Computed values

When the (110) surface of LaZrPd2 in P4/mmm (4.7 Å film) is calculated with PET-OMat-S (machine-learned potential), the specific surface energy is 0.78 J/m2.